Formula  Case  Theory  Total spin-up minus spin-down population of the B atoms [electrons]  Total spin-up minus spin-down population of the Be atoms [electrons]  Total spin-up minus spin-down population of the N atoms [electrons]
h-boron nitride  Be dopant on a B site neighboring a Be dopant on a B site (Be_{B}–Be_{B}), q = -1, S = 1/2, approximately C2 symmetry, experimental lattice  r²SCAN on HSE06 geometries  0.02  0.03  0.95